Simulation summary

1. CN2Zr3 (space group P6_3/mmc): r2SCAN shear modulus 177 GPa, Young's modulus 430 GPa
2. BiScHfGeSe6 (space group Pmn21): r²SCAN+D4 shear modulus 17 GPa, Young's modulus 42 GPa
3. CdH2O4Pt (space group P2_1/c): r²SCAN+rVV10 shear modulus 61 GPa, Young's modulus 163 GPa
4. Fe5MgO9 (space group P-1): r²SCAN+U shear modulus 81 GPa, Young's modulus 213 GPa
5. LiF (space group Fm-3m): r²SCAN+rVV10 shear modulus 60 GPa, Young's modulus 145 GPa; vs lab value: shear modulus 51.5 GPa (isotropic-solid value), Young's modulus 110 GPa
6. CsHf8GaSi5Te2 (space group Amm2): r²SCAN+rVV10 shear modulus 59 GPa, Young's modulus 147 GPa
7. ClGdI8O23Sn (space group P1): r²SCAN+rVV10 shear modulus 17 GPa, Young's modulus 45 GPa
8. Cs2Cu2GeO6Ti (space group P2_1/m): r2SCAN shear modulus 15 GPa, Young's modulus 39 GPa
9. KAlTe2 (space group Fdd2): r²SCAN+rVV10 shear modulus 8 GPa, Young's modulus 21 GPa
10. C2NRe6 (space group Cmcm): r2SCAN shear modulus 262 GPa, Young's modulus 651 GPa
11. La10Al2N5 (space group P4/mmm): PBEsol shear modulus 46 GPa, Young's modulus 115 GPa
12. Cu6Pd8Ta (space group P-31m): r2SCAN shear modulus 58 GPa, Young's modulus 158 GPa
13. BiCuMo3O12 (space group P2_1/c): r2SCAN shear modulus 13 GPa, Young's modulus 29 GPa
14. Al4F30In4MgNi (space group P-1): r²SCAN+rVV10 shear modulus 39 GPa, Young's modulus 90 GPa
15. ErInZn (space group P6_3mc): r2SCAN shear modulus 56 GPa, Young's modulus 135 GPa
16. B8Br2IIr6Pt2 (space group P-1): r2SCAN shear modulus 23 GPa, Young's modulus 59 GPa
17. GeMoO6Ta (space group P4_2nm): r²SCAN+U+rVV10 shear modulus 104 GPa, Young's modulus 274 GPa
18. Cu3Hg2Al3Te8 (space group P-4): r2SCAN shear modulus 22 GPa, Young's modulus 59 GPa
19. Co3FeMn2Si2 (space group Pn-3m): r2SCAN shear modulus 124 GPa, Young's modulus 317 GPa
20. MgS2Zn (space group I-42d): r²SCAN+rVV10 shear modulus 26 GPa, Young's modulus 70 GPa
21. BiSc (space group P6_3/mmc): r²SCAN+rVV10 shear modulus 39 GPa, Young's modulus 98 GPa
22. oP10-B4Cr: r2SCAN shear modulus 281 GPa, Young's modulus 632 GPa
23. BaThRu2Si2 (space group Pmma): r2SCAN shear modulus 32 GPa, Young's modulus 77 GPa
24. SbTa4 (space group P4/nmm): r2SCAN shear modulus 41 GPa, Young's modulus 104 GPa
25. Na3O5Re (space group P3_121): r2SCAN shear modulus 24 GPa, Young's modulus 61 GPa
26. Co3Ge3KLa (space group P4/nmm): PBEsol shear modulus 17 GPa, Young's modulus 43 GPa
27. Ba5Zn3 (space group I4/mcm): PBEsol shear modulus 5 GPa, Young's modulus 13 GPa
28. B2CsNb6O11 (space group P-3m1): r2SCAN shear modulus 31 GPa, Young's modulus 81 GPa
29. Ca2Sb6Th3Y (space group C2/c): r2SCAN shear modulus 35 GPa, Young's modulus 88 GPa
30. I2O12Zn5 (space group R-3): r2SCAN shear modulus 43 GPa, Young's modulus 116 GPa
31. NaLiTiCl6 (space group R-3): r²SCAN+rVV10 shear modulus 12 GPa, Young's modulus 30 GPa
32. ZnF2·H2O (space group Cmcm): r2SCAN shear modulus 30 GPa, Young's modulus 79 GPa